DFT results

Crystal  Symmetry  System  Method  Remark  Formation energy [eV]
Ta₂Nb₄CN₅  C2/m, monoclinic  C_N⁰ defect (next to 5 Nb and 1 Ta), pure-element reservoirs, 36-atom supercell  OFR2  doubtful: it includes the strain energy of another functional's geometry  1.4
YHfCu₁₀  Pmmm, orthorhombic  V_Cu⁰ defect (site 1 of 5), pure-element reservoirs, 24-atom supercell  MACE-MPA-0 (machine-learned potential)  -  0.9
Sr₂AlGeAs  P1̄, triclinic  V_Al⁰ defect, pure-element reservoirs, 30-atom supercell  DFT (PBEsol)  -  0.9
Mg₂YBiO₆  R3, rhombohedral  Y_Mg⁰ defect (site 1 of 2), pure-element reservoirs, 40-atom supercell  optB86b-vdW  doubtful: it includes the strain energy of another functional's geometry  -2.0